First-principles data

According to G0W0 from r2SCAN + r2SCAN+rVV10 relaxation energies, Bi on Se's site in wurtzite CdSe [P63mc] (remark: spin-orbit coupling matters here, and is left out; not converged with the cell's size; not checked against measurements) has a (0/1-) CTL above the VBM of 1.23 eV.

At the HSE06 on r2SCAN geometries level, an O atom (bonded to 1 Ga and 2 Zn; 2.95 Å from the defect) at an O vacancy (charge 0; the missing O was bonded to 1 Ga and 3 Zn; nearest metals Ga at 1.6 Å, Zn at 1.7 Å, Zn at 2.6 Å, Zn at 2.8 Å and Ga at 3.2 Å) in amorphous Ga-Zn oxide (Ga:Zn = 1:5) (remark: such values missed their lab check; a learned potential made the glass) shows an oxygen-17 quadrupolar coupling C_Q of 4.79 MHz.

According to r2SCAN+rVV10, a free-standing α-PbO₂-type (Pbcn) GeO₂(001) slab with 6 cation layers (indices based on a 4.3 × 5.3 × 4.8 Å unit cell, 2×1 supercell, coverage of 5 H₂O per 46 Å² on each side) (remark: not checked against measurements) has an avg. bond length (cation layer no. 1 from the surface, top/bottom avg.) of 1.888 Å, an avg. bond length (cation layer no. 2 from the surface, top/bottom avg.) of 1.887 Å and an avg. bond length (cation layer no. 3 from the surface, top/bottom avg.) of 1.891 Å.

According to r2SCAN+rVV10//rev-vdW-DF2, SiH₃Cl on Co/Si-terminated CoSi(100) with 13.7 preadsorbed Si atoms per nm² (lateral cell area: 1.17 nm²) (remark: the same calculation in rev-vdW-DF2 missed its lab check on clean surfaces; the slab's lower magnetic state isn't used) has an adsorbate binding energy (negative = attractive) of -0.35 eV.

According to PBE0-D3(BJ)//ωB97X-D3(BJ), the gas-phase ion-pair formation e⁻ + WO2(NEt2)2 → WO(NEt2)2⁺ + O⁻ + e⁻ (remark: not checked against measurements) has a thermochemical onset at 0 K of 11.79 eV.

At the ωB97M-V/SMD//B3LYP-D4 level, the aqueous Si(OSiH₃)₂Cl-OSiH₃ + F⁻ reaction (Si–O cleavage, SiO₂ cluster model) (3 extra explicit H2O, [etchant] = 1 M, associative pathway) (remark: this method missed its lab check; a lower path may exist) shows a ZPE part of the Gibbs barrier (25 °C) of -3.6 kJ mol⁻¹, a ΔH‡_thermal (25 °C, excl. ZPE) of -3.1 kJ mol⁻¹ and a −TΔS contribution to ΔG‡ at 25 °C of 5.1 kJ mol⁻¹.

At the r2SCAN molecular dynamics level, the recoil ejection of N from the surface of GaN(0001) with 0.75 ML F (three per four top-layer Ga atoms) (1.05 nm² slab at 0 K, N launched at 11.44 eV along the outward normal from 2.34 Å below the top atom, 4 bonds to substrate Ga, single run) shows a maximum restoring force F_max on N of 6.41 eV/Å, an upward displacement of the N atom at maximum force of 1.43 Å, an ejection angle from the surface normal as the N clears the surface of 34 deg, a kinetic energy of the outgoing nitrogen atom transverse to the surface normal as it comes free of 0.27 eV, a slab kinetic energy as the N atom clears the surface of 1.36 eV and a maximum displacement magnitude among slab atoms when the N recoil has just cleared the surface of 1.57 Å.

According to r2SCAN-D4//ωB97X-D3(BJ), the gas-phase ion-pair formation e⁻ + RuH(hfac)(CO)2 → RuH(CO)2⁺ + hfac⁻ + e⁻ (hfac: hexafluoroacetylacetonato) (remark: not checked against measurements) has a thermochemical onset at 0 K of 8.34 eV.

At the r2SCAN on r2SCAN+rVV10 geometries level, a surface Si atom (bonded to F and 2 Si, and to F of the adsorbate; 1.5 Å below the adsorbate-free surface's top heavy atom) beside reacted hexafluorobutadiene (split into C4F5 (on Si) and F (on Si)) on F-terminated Si(100)-(2×1) (one F per dimer atom) (adsorption density 0.85 nm⁻²) (remark: other products may be lower) shows an atoms-in-molecules (AIM) charge on Si in the ground state of 1.43 e and a QTAIM charge of Si in the presence of the core hole, including the hole's charge of 0.90 e.

At the r2SCAN ΔSCF on r2SCAN+rVV10 geometries level, a Cl atom (in Cl4Mo; bonded to Mo, and to 2 Ag of the surface) of the adsorbed product of the step MoCl5 → MoCl4* + Cl* on clean Ag(111) (adsorption density 0.87 nm⁻²) (remark: its lab check passed, but had no case like this; may be in another magnetic state; the product may have lower forms) shows a BE(Cl 2p3/2) relative to the Fermi edge with single-line experimental calibration of 196.47 eV.

According to r2SCAN+rVV10 + harmonic transition-state theory on rescaled rev-vdW-DF2 geometries and vibrations, B diffusion into the Si/Ti-terminated Ti₅Si₃(0001) surface (B areal density 2.1 nm⁻², initial state: most stable surface site, final state: most stable subsurface site no deeper than 2.15 Å) (remark: not checked against measurements; the slab may have a lower magnetic state) has a common logarithm of the first-order rate constant (s⁻¹) at 200 °C of 10.0, a common logarithm of the first-order rate constant (s⁻¹) at 300 °C of 10.5 and a common logarithm of the first-order rate constant (s⁻¹) at 400 °C of 10.9.

At the HISS level, a near-interface carbon interstitial in SiO₂/4H-SiC(11̄00) (1.2 Å into the amorphous SiO2 from interface 2, bonded to 1 C + 3 Si at charge +2, bonded to 4 Si at charge -2, Fermi level at the VBM of 4H-SiC, against graphite) (remark: one site in one model; includes a wider rearrangement of the stack; the defect moves or rebonds away from this site; not converged with the cell's size; not checked against measurements) shows a defect formation energy in charge state 0 of 2.69 eV.